crystal  system  method  remark  result
gaseous GaH3(PMe3)  name: trihydrido(trimethylphosphine)gallium  G0W0@ωB97X-D3(BJ)//ωB97X-D3(BJ)  not checked against measurements  binding energy of occupied level 8, counted from the highest, with levels of like energy grouped 16.1 eV; binding energy of occupied level 9, counted from the highest, with levels of like energy grouped 18.7 eV; binding energy of occupied level 10, counted from the highest, with levels of like energy grouped 23.3 eV; binding energy of occupied level 11, counted from the highest, with levels of like energy grouped 24.3 eV; binding energy of occupied level 12, counted from the highest, with levels of like energy grouped 25.1 eV
gaseous TeMeCl  name: chloro(methyl)tellurium  G0W0@ωB97X-D3(BJ)//ωB97X-D3(BJ)  not checked against measurements  binding energy of occupied level 8, counted from the highest, with levels of like energy grouped 23.3 eV; binding energy of occupied level 9, counted from the highest, with levels of like energy grouped 25.1 eV
gaseous Te(SiMe3)Cl  name: chloro(trimethylsilyl)tellurium  G0W0@ωB97X-D3(BJ)//ωB97X-D3(BJ)  not checked against measurements  binding energy of occupied level 8, counted from the highest, with levels of like energy grouped 14.8 eV; binding energy of occupied level 9, counted from the highest, with levels of like energy grouped 15.8 eV; binding energy of occupied level 10, counted from the highest, with levels of like energy grouped 19.2 eV; binding energy of occupied level 11, counted from the highest, with levels of like energy grouped 22.4 eV; binding energy of occupied level 12, counted from the highest, with levels of like energy grouped 23.3 eV; binding energy of occupied level 13, counted from the highest, with levels of like energy grouped 24.8 eV
gaseous SnCl3(OCH2CF3)  name: trichloro(2,2,2-trifluoroethoxo)tin  G0W0@ωB97X-D3(BJ)//ωB97X-D3(BJ)  not checked against measurements  binding energy of occupied level 8, counted from the highest, with levels of like energy grouped 15.2 eV; binding energy of occupied level 9, counted from the highest, with levels of like energy grouped 15.7 eV; binding energy of occupied level 10, counted from the highest, with levels of like energy grouped 15.9 eV; binding energy of occupied level 11, counted from the highest, with levels of like energy grouped 16.4 eV; binding energy of occupied level 12, counted from the highest, with levels of like energy grouped 16.8 eV; binding energy of occupied level 13, counted from the highest, with levels of like energy grouped 17.2 eV